r²SCAN+rVV10 predicts that the band of the umbrella of CH3 bonded to Ga (mixed with the umbrella of CH3 bonded to two Zn; one mode per cell) at the reacting site after the step AlMe2* → AlMe* + Me* (earlier: AlMe3 monomer dissociates at its bond to Me) on clean amorphous InGaZnO₄ surface (1.2 nm² surface cell) (remark: not checked against measurements; one small patch, and a learned potential made the glass; the product may have lower forms) has an absolute IR intensity A per cell (E-field perpendicular to the surface) of 5.5 km/mol.
HISS predicts that Al on Hf's site next to a vacancy of O in monoclinic HfO2 (P21/c) (on the O site with 4 Hf neighbours at a mean 2.20 Å, net spin 0 μB at charge -1 and 1 μB at charge -2) (remark: the pair isn't bound at some charges; from an extrapolated curve; such values missed their lab check) has a relaxation energy in charge state -2, from the equilibrium geometry of charge state -1 of 0.77 eV and a Huang–Rhys factor in charge state -2, starting from the geometry of charge state -1 of 20.
r²SCAN+rVV10//rev-vdW-DF2 gives the reaction Al(CH3)2Cl* → Al(CH3)Cl* + CH3* on Al-terminated θ-CuAl2(001) precovered with 2.2 Me-amd per nm² (1.83 nm² cell, Me-amd: N,N'-dimethylacetamidinate) (remark: the same calculation in rev-vdW-DF2 missed its lab check on clean surfaces' barriers; the layer rearranges into a lower form than its reference; the layer has a lower arrangement that the search missed; the barrier may be too high, as the path starts above the reactants' lowest state; counts from the reactant's rearranged layer; the top may be too high, as its layer is in a higher form than the reactant's) a forward barrier E_a,fwd, referenced to the adsorbed reactant of 0.97 eV.
harmonic transition-state theory on RPBE//rev-vdW-DF2 gives the reaction SiH3Cl* → SiH2Cl* + H* on Si-terminated PtSi(011) (axes b < a < c) precovered with 4.4 PF3 per nm² (supercell area of 1.58 nm²) (remark: the layer has a lower arrangement that the search missed; counts from the reactant's rearranged layer; the search may have missed a lower arrangement of the layer; any barrier to entering the layer is left out) a log10 of the reactive sticking coefficient at 300 °C, neglecting site blocking by the layer of -8.7.
B3LYP-D4/C-PCM gives the first intermediate in the aqueous cleavage of the Si-H bond of SiH(SiH3)F-H (a cluster model of silicon) by OH⁻ (3 further explicit waters, etchant at 1 mol/L, associative path; at this point: adduct) a Si–H distance to the leaving group of 1.486 Å, a d(Si–O) of the new bond of 1.808 Å and an angle between the newly formed bond and the leaving-group bond of 89 degrees.
r²SCAN-D4//ωB97X-D3(BJ) predicts that the addition reaction MoO₂Cl₂ + H₂S → MoO(OH)(SH)Cl₂ in the gas phase (remark: not checked against measurements) has a 298 K reaction enthalpy of 11.4 kJ mol⁻¹.
RPBE gives Mo diffusion along the coincidence interface of Cu(111) with β-Si₃N₄(0001) (surface cell ratio 9:1, misorientation 0°, ε1 = -0.3% and ε2 = -0.3% in Si₃N₄) (remark: the same calculation in r2SCAN missed its lab check; an idealized interface) an E_m(Mo_Cu–V_Cu) along [1̄01] of 0.94 eV, an E_m(Mo_Cu–V_Cu) along [12̄1] of 0.94 eV, a diffusion barrier of the Mo interstitial or interstitialcy along [1̄01] of 1.73 eV and a diffusion barrier of the Mo interstitial or interstitialcy along [12̄1] of 1.73 eV.
PBEsol predicts that the band of the symmetric Mo-Cl stretch of Cl bonded to Mo (mixed with the skeletal bend at Mo bonded to two Cl, N and two O; one mode per cell) at the reacting site after the step O-MoOCl3* + NH3 → O-MoOCl2(NH2)* + HCl (earlier: MoOCl4 binds at O-H and loses Cl as HCl) on α-cristobalite SiO2(101) with 4.9 single silanols per nm² (1.6 nm² cell) (remark: such values missed their lab check in r2SCAN+rVV10; the product may have lower forms; less sure, as it couples to atoms that were held) has a harmonic normal-mode frequency of 344 cm^-1.
HSE06 gives tetragonal (P42/nmc) Hf0.25Zr0.75O2 with Ga on 12.5% of the cation sites and compensating vacancies on 3.12% of the O sites (stress-free, one quasi-random Zr21Hf7Ga4O62 cell) (remark: the same calculation in r2SCAN+rVV10 missed its lab check; the tetragonal cell is distorted, and is tetragonal only on average) an average clamped static dielectric constant of 26.3, a lowest eigenvalue of the clamped static dielectric tensor of 22.3, an intermediate principal low-frequency dielectric constant at constant strain, ionic plus electronic of 27.3 and a largest principal low-frequency dielectric constant, clamped (fixed strain) of 29.4.
r²SCAN+rVV10//rev-vdW-DF2 gives CH₃CH(CH₃)OH(ad) on a Mo(110) slab preloaded with 2.3 C5H4Et groups per nm² (supercell area of 1.75 nm²) (remark: the same calculation in rev-vdW-DF2 missed its lab check on clean surfaces) a surface binding energy of the adsorbate, E_b (negative if bound) of -0.77 eV.
harmonic transition-state theory on RPBE//rev-vdW-DF2 gives H loss from adsorbed NH₃ to give NH₂* and H* on the Al/Co termination of CoAl(110) after preadsorption of 6.6 AlCl/nm² (supercell area of 0.91 nm²) a log10 of the rate constant of the forward reaction in s⁻¹ at 200 °C of 1.2, a log10 of the rate constant of the forward reaction in s⁻¹ at 300 °C of 3.1, a log10 of the rate constant of the forward reaction in s⁻¹ at 400 °C of 4.5 and a log10(k_rev/s⁻¹) at 300 °C, per site at unit coverages of 2.0.
DD-PBE0 on HSE06 geometries predicts that the Cd-Sc pair (Cd_Ga–Sc_Ga) in GaN (charge 0, spin 1/2, about Cs symmetry, nucleus: Ga with 4 N at 1.89 to 1.96 Å, 3.92 Å from the atom with the most spin, mean of 2 alike) (remark: the isotropic part lacks core polarization) has an isotropic hyperfine parameter a(⁶⁹Ga) of -11.9 MHz and an axial hyperfine coupling constant b of ⁶⁹Ga (with A∥ = a + 2b) of -0.28 MHz.
DD-r²SCAN gives the Y-vacancy pair (Y_Al–v_O) in α-Al₂O₃ (lowest-energy configuration for each charge state) (remark: not checked against measurements) a relaxation volume (charge state +1, electron reservoir at the VBM) of 9.4 Å3 and a trace of the relaxation volume tensor for q = +1, E_F at the CBM of 17.4 Å3.
r²SCAN+rVV10 gives a C atom (bonded to 2 O and C) of intact adsorbed EtCOOH on Ir(111), with a quarter layer of O in fcc hollows (2×2) (coverage 0.98 per nm²) (remark: at best metastable, as a reacted form is lower) a minimum bond distance r_min(C–O) of 1.24 Å, a C-O bond length (max) of 1.30 Å, a C–C bond length of 1.50 Å and a z − z(top heavy atom of the adsorbate-free surface) of 2.0 Å.
r²SCAN predicts that the Zn-Zr pair (Zn_Ga–Zr_Ga) in monoclinic Ga₂O₃ (q = 0, 6-fold coordinated Ga site, host Ga–O bond lengths 1.94–2.07 Å) has a Bader partial charge q on one oxygen atom lying 1.3 Å from the defect center of -1.29 e, a Bader partial charge q on one oxygen atom lying 1.6 Å from the defect center of -1.32 e, a Bader partial charge q on one oxygen atom lying 2.4 Å from the defect center of -1.29 e, a Bader partial charge q on one oxygen atom lying 2.5 Å from the defect center of -1.30 e, a Bader partial charge q on one oxygen atom lying 2.6 Å from the defect center of -1.32 e and a Bader partial charge q on one oxygen atom lying 2.7 Å from the defect center of -1.34 e.
HSE06 on r²SCAN geometries gives an O atom (bonded to 2 In and 2 Zn; 2.83 Å from the defect) (the higher in coupling of 2 such) at an O vacancy holding one H (charge -1; as H on metal; the missing O was bonded to 1 In and 3 Zn; nearest metals Zn at 1.9 Å, Zn at 2.1 Å, In at 2.3 Å, Zn at 2.4 Å and Zn at 2.8 Å) in In-Zn-O in the amorphous phase (In:Zn at. ratio 1:2) (remark: such values missed their lab check; a learned potential made the glass; it may ionize in a larger cell; metals trap two of the electrons, and in HSE06 such forms are almost never as stable as charge +1) a nuclear quadrupole coupling constant C_Q of ¹⁷O of 2.87 MHz.
RPBE gives Nb solute at the Σ5(210)[001] STGB in fcc Rh (A = 0.81 nm² per solute) (remark: the same calculation in r2SCAN missed its lab check) an E_seg at the most favorable segregation site, relative to a substitutional site in bulk Rh (negative if bound) of -0.09 eV.
r²SCAN+rVV10 predicts that the reaction O-La(C5H5)2* + H2O → O-La(C5H5)(OH)* + CpH (co-reactant's ligand exchange; following O-H* + LaCp3 → O-La(C5H5)2* + CpH; the grafted La is bonded to one O and two OH of the surface) on hydroxylated hexagonal La₂O₃(0001) (10.0 OH nm⁻²) (1.20 nm² supercell) (remark: the reference surface relaxed to a lower form; the surface rearranged as it relaxed) has a Bader charge of the reacting La atom at the transition state of 2.06 e, a Bader charge of the reacting O atom at the transition state of -1.24 e and a Bader charge of the reacting H atom at the transition state of 0.40 e.
r²SCAN+rVV10 with HSE06 band edges gives a substitutional Bi impurity at the Zn site in MgZnSe₂ (P4̄m2) (ordered alloy, at the chemical-potential limit that minimizes the defect formation energy, μ_Bi = 0 eV and μ_Zn = -0.93 eV referenced to the elements) (remark: not checked against measurements) an E_f(q = +1, E_F = E_VBM) of -0.46 eV, an E_f(q = -1, E_F = E_VBM) of 4.43 eV, an E_f(q = -2, E_F = E_VBM) of 7.80 eV and a midgap formation energy of 1.01 eV.
r²SCAN+rVV10 gives the etch step (*Ge)SiH(OH)2 + HCl(g) → *GeH + SiHCl(OH)2(g) (HCl breaking the last Si-Ge back bond) on hydrogen-terminated germanium (111) with one Ge-H bond per top-layer atom (cell area 1.25 nm²) an interatomic distance between the newly bonded Ge and H atoms in the product of 1.54 Å.
r²SCAN gives interstitial hydrogen in amorphous tin zinc oxide (Sn:Zn = 1:2) (site-averaged value) (remark: a learned potential made the glass; not checked against measurements; in r2SCAN it would probably ionise first at some sites) a lowest barrier for a single H hop between metal atoms, charge state -1 of 0.95 eV.
r²SCAN predicts that an O atom (bonded to 2 In, 1 Ga and 1 Zn; 3.55 Å from the defect) at interstitial H (charge -1; as H on metal; nearest metals Ga at 1.7 Å, In at 2.1 Å, In at 2.1 Å, In at 2.9 Å and Ga at 3.2 Å) in In-Ga-Zn oxide (amorphous, 3:2:1 metal atomic ratio) (remark: not checked against measurements; a learned potential made the glass; usually not the lowest form at this charge; without the cell's charged background, about 0.2 eV higher per unit of positive charge; with the core hole its sign may differ) has an O 1s binding energy shift in the initial-state approximation, relative to the O mean in the pristine film of -0.03 eV and an O 1s binding energy shift in the initial-state approximation, relative to the same atom without the defect of -0.19 eV.
r²SCAN predicts that a substitutional Cd atom in Si (spin state with total moment 3 μB for defect charge +1 and 2 μB for defect charge 0) (remark: the spin is unsure; one charge would lose its carrier to a band; such values missed their lab check) has a full width at half maximum of the emission band at 0 K for electron capture at charge +1 of 0.09 eV.
transition-state theory with Eckart tunneling on PBE0-D3(BJ)//ωB97X-D3(BJ) predicts that the gas-phase protolysis Ru(acac)3 + HCl → Ru(acac)2Cl + Hacac (Hacac: acetylacetone (enol), acac: acetylacetonate) (remark: the same calculation in ωB97M-V missed its lab check on rates) has a log10 rate constant (cm3 molecule-1 s-1, 100 °C, high-P limit) of -24.8, a log10 rate constant (cm3 molecule-1 s-1, 200 °C, high-P limit) of -22.5, a log10 rate constant (cm3 molecule-1 s-1, 300 °C, high-P limit) of -21.0 and a log10 rate constant (cm3 molecule-1 s-1, 400 °C, high-P limit) of -19.9.